Calculated properties

| Compound | Space group | Case | Theory | Remark | Result |
|---|---|---|---|---|---|
| Ba2NbSnO6 | P4/mmm | - | PBEsol | - | volumetric mass density 6.753 g cm⁻³; mean nearest-neighbour (NN) spacing 2.212 angstrom; unit cell dimension a 4.148 angstrom; c lattice constant 8.319 angstrom; average distance from the Nb site to its 6 nearest neighbors 2.036 angstrom |
| VNb5N6 | P-6m2 | -2% equibiaxial strain in (11-20) | PBE | - | average volume per atom 10.1 Å3/atom |
| glaserite K3NaS2O8 | - | 7.5 GPa | PBEsol | doubtful | directionally averaged hole effective mass (harmonic mean) 3.523 m_0 |
| InAlO2 | R-3m | in the AgAlO2 lattice | PBEsol | - | N(E) within ~0.2 eV of E_F 0.103 states/eV per atom |
| Ag2MnSnS4 | I-42m | - | PBEsol | doubtful | N(E) within ~0.2 eV of E_F 0.099 states/eV per atom; spin polarisation near the Fermi level 22.80 % |
| Mn2AuZn | P4/mmm | uniaxial strain ε = +1% along [110] | PBEsol | - | average volume per atom 14.4 Å3/atom |
| Cs2CuF6 | Fm-3m | -4.5% equibiaxial strain in (001) | PW91 | - | maximum spin magnetic moment on a single atom 0.455 Bohr magnetons; E(ε) − E(0) 2.982 meV/atom; ⟨σ_∥⟩ (tension positive) -0.985 GPa |
| Ti2Se3S | - | free-standing 2D crystal | PBE | - | calculated bandgap 0.49 eV |
| PbHfO3 | I4/m | +3% biaxial strain in the (001) plane, other dimensions held | PBEsol | - | mean nearest-neighbour (NN) spacing 2.019 angstrom; minimum first-shell coordination distance d_min of O 1.924 angstrom; largest O–ligand distance in the first coordination shell 2.056 angstrom |
| hafnium silicate | Pmmm | 5 GPa | PBEsol | - | directionally averaged hole effective mass (harmonic mean) 2.148 m_0 |
| GaAlN2 | P3m1 | +0.8% equibiaxial strain in (0001) | PBEsol | - | directionally averaged hole effective mass (harmonic mean) 0.695 m_0; E(ε) − E(0) 1.832 meV/atom; ⟨σ_∥⟩ (tension positive) 3.444 GPa |
| Sn2Ge2SSe3 | Pm | -2% equibiaxial strain in (001) | r2SCAN+rVV10 | - | unit cell dimension a 4.480 angstrom; unit cell dimension b 3.835 angstrom; c lattice constant 11.28 angstrom; volumetric mass density 5.586 g cm⁻³; mean nearest-neighbour (NN) spacing 2.573 angstrom; minimum first-shell coordination distance d_min of Se 2.565 angstrom |
| GeSi4 | R-3m | -1.5% equibiaxial strain in (0001) | PBE | - | average volume per atom 20.5 Å3/atom |
| HoMo2Ni10 | Immm | - | PBE | - | average volume per atom 12.7 Å3/atom |
| YSc2N3 | Cmcm | under uniaxial strain of -2.25% in the [010] direction, other dimensions fixed | PET-OMat-S (machine-learned potential) | - | lowest zone-center optical phonon frequency (negative if imaginary) 114.0 cm⁻¹ |
| PtSTe | P6_3mc | - | PBE+D3(BJ) | - | volumetric mass density 9.570 g cm⁻³; mean nearest-neighbour (NN) spacing 2.568 angstrom; unit cell dimension a 3.619 angstrom; c lattice constant 10.86 angstrom; average distance from the Pt site to its 6 nearest neighbors 2.594 angstrom |
| WCoSi | P3_112 | - | BLYP | - | average volume per atom 13.6 Å3/atom |
| beta-GaAlO3 | - | - | PBEsol | - | minimum first-shell coordination distance d_min of Ga 1.939 angstrom; largest Ga–ligand distance in the first coordination shell 2.069 angstrom |
| MgGeO2 | P4mm | - | rev-vdW-DF2 | - | electron band mass 0.72 m_0 |
| Mn2FeCo | P4/mmm | uniaxial strain ε = +2% along [001] | PBEsol | - | calculated bandgap 0.00 eV |
| B3P2N | - | free-standing 2D crystal | PBEsol | - | E_vac − E_VBM 4.45 eV |
| Ta2WSi3 | Cmcm | - | PET-OMat-S (machine-learned potential) | without LO-TO splitting | highest optical phonon frequency at Γ 436 cm⁻¹ |
| TiSi2O6 | C222 | - | RPBE | - | calculated smallest direct gap 4.376 eV |
| Cd2Zn2SeTe3 | R3m | - | PBE | - | calculated bandgap 0.43 eV |
| YScInN3 | P3m1 | uniaxial strain ε = -1% along [0001] | PBEsol | without LO-TO splitting | highest optical phonon frequency at Γ 589 cm⁻¹ |
| CuAlCl4 | P-42c | +1.5% shear strain between [001] and [110] | r²SCAN | - | electron band mass 0.41 m_0 |
| NbTaAl6 | C2/m | - | PBE | - | N(E) within ~0.2 eV of E_F 0.140 states/eV per atom |
| Hf2ZrTiO8 | C222 | under uniaxial strain of +1.6% in the [001] direction, other dimensions fixed | r²SCAN | - | calculated smallest direct gap 3.381 eV |
| Co4B3 | C2/c | - | PBEsol | - | unit cell dimension a 6.241 angstrom; unit cell dimension b 4.845 angstrom; c lattice constant 7.565 angstrom; volumetric mass density 7.925 g cm⁻³; mean nearest-neighbour (NN) spacing 1.946 angstrom; angle β between the conventional lattice vectors a and c 100.8 degrees |
| Pb4S3Se | R-3m | -0.8% uniaxial strain along [0001] | PBE | - | average transverse strain 0.267 % |
| α-cesium chloride | Pm-3m | +1.5% equibiaxial strain in (001) | PBEsol | - | E(ε) − E(0) 1.731 meV/atom; ⟨σ_∥⟩ (tension positive) 0.608 GPa |
| In5AlN6 | P31m | - | GFN1-xTB (tight binding) | - | average volume per atom 16.5 Å3/atom |